Task: estimate the transition-state theory on optB88-vdW//r²SCAN+rVV10 result for the reaction SiMe(NMe2)3 → SiC7H21N3(H)* (in which the surface's O-H bond parts, with what it took from the surface in brackets; SiMe(NMe2)3 = tris(dimethylamino)(methyl)silane) on a-SiO2 (4.1 OH/nm²) (A = 1.45 nm², P = 10 Pa) (remark: r2SCAN+rVV10 missed its lab check on sticking probabilities; one patch of a glass that a learned potential made; the adsorbed and transition states count from slightly different forms of the surface; the reference surface relaxed to a lower form; the slab has a lower form).
Answer: Arrhenius activation energy for reaction from the adsorbed state (250 °C) 0.18 eV, decadic logarithm of the rate coefficient in s⁻¹ for reaction out of the adsorbed state at 250 °C 12.4 and log10(r_fwd / s⁻¹) per site at 250 °C, reverse reaction neglected 4.2